1. Ti5Ir [C2/m]: PBEsol density of states within about 0.2 eV of the Fermi energy 1.429 states/eV per atom, Hill shear modulus 64.61 GPa, Young's modulus (Voigt–Reuss–Hill average) 168.9 GPa, VRH Poisson's ratio 0.307, longitudinal wave speed c_L in a polycrystal 5.523 km/s, polycrystalline shear wave velocity 2.915 km/s
2. InS [I4/mmm]: LDA density of states within about 0.2 eV of the Fermi energy 0.081 states/eV per atom
3. A15 Nb3Pt, -1% biaxial strain in the (110) plane: HSE12s density of states within about 0.2 eV of the Fermi energy 1.015 states/eV per atom, E_strained − E_unstrained 3.982 meV atom⁻¹, average in-plane stress (tensile positive) -3.720 GPa
4. Fe3Co2Al3 [No. 160], at 3 GPa: PBEsol density of states within about 0.2 eV of the Fermi energy 0.677 states/eV per atom, DOS spin polarization near E_F 34.24 %, largest local magnetic moment (spin contribution) 2.373 μB
5. Ni2AgCu5 [Pmm2], -3% uniaxial strain along [100]: r²SCAN density of states within about 0.2 eV of the Fermi energy 0.483 states/eV per atom, E_strained − E_unstrained 5.728 meV atom⁻¹, σ_uniaxial (tensile > 0) -5.468 GPa
6. FePt3B4 [No. 25]: TM density of states within about 0.2 eV of the Fermi energy 0.284 states/eV per atom, DOS spin polarization near E_F -6.44 %, largest local magnetic moment (spin contribution) 1.078 μB
7. Pd3Pt2Ni3 [No. 160], at 4 GPa: r²SCAN density of states within about 0.2 eV of the Fermi energy 0.604 states/eV per atom, DOS spin polarization near E_F -32.54 %, largest local magnetic moment (spin contribution) 1.063 μB
8. TaAuGa2 [No. 123]: MS2 density of states within about 0.2 eV of the Fermi energy 0.363 states/eV per atom, average v_F 5.040 10⁵ m/s
9. Y3Ni2MnAl3 [No. 189], -2.25% biaxial strain in the (0001) plane: PBEsol density of states within about 0.2 eV of the Fermi energy 0.719 states/eV per atom, DOS spin polarization near E_F 7.65 %, largest local magnetic moment (spin contribution) 2.595 μB, E_strained − E_unstrained 5.302 meV atom⁻¹, average in-plane stress (tensile positive) -1.880 GPa
10. PbSn2ZnTe4 [No. 99], at 6 GPa: optB88-vdW density of states within about 0.2 eV of the Fermi energy 0.204 states/eV per atom
11. Ti2Cu3Ag3 [No. 25]: PBEsol density of states within about 0.2 eV of the Fermi energy 0.695 states/eV per atom
12. V7Ag [No. 139]: SCAN+rVV10 density of states within about 0.2 eV of the Fermi energy 1.002 states/eV per atom
13. Zr4CoSi4 [No. 12]: vdW-DF2 density of states within about 0.2 eV of the Fermi energy 0.414 states/eV per atom
14. Nb4MoIr3 [No. 139]: HSE06 density of states within about 0.2 eV of the Fermi energy 0.760 states/eV per atom
15. CrP (chromium monophosphide) [No. 109], on the lattice of VP: r²SCAN (remark: doubtful) density of states within about 0.2 eV of the Fermi energy 0.711 states/eV per atom, DOS spin polarization near E_F 17.86 %
16. Ru2Ni3Al3Si2 [No. 38]: MVS density of states within about 0.2 eV of the Fermi energy 0.293 states/eV per atom